{"compound": "BaF6Ge", "space_group": "R-3m", "system": "electrons", "method": "r2SCAN with spin–orbit coupling", "Seebeck coefficient α for a doping density of 1e+18/cm³ at 900 K [μV K⁻¹]": -573, "Seebeck coefficient α for a doping density of 1e+19/cm³ at 900 K [μV K⁻¹]": -376, "Seebeck coefficient α for a doping density of 1e+20/cm³ at 900 K [μV K⁻¹]": -188, "Seebeck coefficient α for a doping density of 1e+21/cm³ at 900 K [μV K⁻¹]": -55}
{"compound": "BaCuGdSe3", "space_group": "Cmcm", "system": "temp. 600 K", "method": "r2SCAN+rVV10", "median heat-carrier speed in the least thermally conductive direction [km/s]": 1.5, "median relaxation time of heat-carrying phonons along the lowest-κ direction [ps]": 9.2}
{"compound": "BiSbTe3", "space_group": "P2/m", "system": "temp. 300 K", "method": "r2SCAN+rVV10", "v_median of heat carriers along the axis of largest κ [km/s]": 1.2, "median lifetime of the phonons responsible for heat conduction along the easiest heat-flow direction [ps]": 24}
{"compound": "Al6Ge5", "space_group": "R-3c", "method": "r²SCAN", "root mean square atomic displacement (Al, ∥ c, 298 K) [Å]": 0.106, "root-mean-square displacement of aluminum perpendicular to the c axis at 298 K [Å]": 0.104, "root mean square atomic displacement (Ge, ∥ c, 298 K) [Å]": 0.090, "root-mean-square displacement of germanium perpendicular to the c axis at 298 K [Å]": 0.095}